Calculated properties

With r²SCAN+U and HSE06, we obtain for Mo3YLiO8 (P3m1) (remark: signs depend on the cell's orientation) a piezoelectric strain tensor component d15 of -5.4 pC/N, a piezoelectric strain tensor component d22 of 1.2 pC/N, a piezoelectric strain tensor component d31 of -0.4 pC/N and a piezoelectric strain tensor component d33 of 1.7 pC/N. With r²SCAN+SOC, we obtain for electrons in TmNiSb (F-43m) (remark: The undoped crystal's own electrons and holes change the coefficient by 10 μV/K or more up to 10¹⁹ per cm³ at 600 K and up to 10²⁰ at 900 K, and the second set's often at heavier doping and lower temperature too. Those values, of which some even have their sign reversed, hang on the gap, and on giving electrons and holes the same relaxation time. In the DFT code and without spin-orbit coupling, HSE06 gives these bands a gap of 0.41 eV) a maximum PF/τ at 300 K of 23 ×10¹⁰ W/(m K² s), a maximum PF/τ at 600 K of 57 ×10¹⁰ W/(m K² s) and a maximum PF/τ at 900 K of 97 ×10¹⁰ W/(m K² s).